Computed values

Within optB88-vdW, Mo$_4$S$_7$Se [P3m1, trigonal] (under 4 GPa) is found to have a mean electron mass of 0.56 m_e.
Within PBE, Zr$_2$PbCaO$_6$ [P4mm, tetragonal] is found to have a mean electron mass of 0.50 m_e.
Within r²SCAN+D4, matlockite-type BaFCl [P4/nmm] (at 4.5 GPa) is found to have a mean electron mass of 0.52 m_e.
Within PBE, monoclinic zirconium dioxide [P2$_1$/c, monoclinic] (+2.25% isotropic strain within the (001) plane) is found to have a mean electron mass of 1.76 m_e.
defect chalcopyrite mercury thiogallate (uniaxial [001] strain of +1%) was studied in PBE, where its mean electron mass equals 0.19 m_e.
Mo2SSe3 [P-6m2] was studied in PBE+D3(BJ), where its mean electron mass equals 0.67 m_e.
Zn$_2$CaPAs [P3m1, trigonal] was studied in PBEsol, where its mean electron mass equals 0.31 m_e.
Ga3AsP2O12 [C2] (+0.8% biaxial strain in the (001) plane) was studied in PBEsol, where its mean electron mass equals 0.59 m_e.
Within PBE, chalcopyrite LGSe is found to have a mean electron mass of 0.24 m_e.
Within PBE, In$_2$HgAs$_2$Br$_2$ [C2, monoclinic] (+1.12% shear, axes [001] and [010]) is found to have a mean electron mass of 0.29 m_e.
GaAl$_3$P$_4$ [P$\bar{4}$3m, cubic] ((111) in-plane biaxial strain of +1.6%, no out-of-plane cell relaxation) was studied in r²SCAN+D4 (remark: doubtful), where its mean electron mass equals 0.53 m_e.
hafnium germanate [P$\bar{4}$m2, tetragonal] was studied in rev-vdW-DF2, where its mean electron mass equals 0.25 m_e.
Within r2SCAN, AlGa$_5$P$_6$ [C222, orthorhombic] (remark: doubtful) is found to have a mean electron mass of 0.32 m_e.
Within r2SCAN, NaBiTi2O6 [C2/m] (-1% biaxial strain in the (100) plane) is found to have a mean electron mass of 1.60 m_e.
NbTaAlYO$_8$ [P2, monoclinic] (uniaxial [010] strain of -1%) was studied in PBE, where its mean electron mass equals 3.15 m_e.
Within LDA, ZnSnO$_2$ [P4mm, tetragonal] (under 3 GPa) is found to have a mean electron mass of 0.41 m_e.